Simulation summary

PBEsol run on RbMg₄As₃ (P4/mmm, #123), using the RbMg₄Sb₃ cell parameters finished: electron effective mass = 0.12 m_e
r²SCAN run on BaInAlO₄ (I4mm, #107) finished: electron effective mass = 0.32 m_e